First-principles data

* rhombohedral ordered Ga<sub>0.5</sub>Al<sub>0.5</sub>Sb (space group R3m), [0001] axis strained uniaxially by -1.5%: SevenNet-l3i5 (machine-learned potential) V/N 29.7 A^3/atom
* monoclinic CuSbCl<sub>4</sub> (space group C2/m): PET-OMAD-S+D3(BJ) (machine-learned potential) V/N 22.6 A^3/atom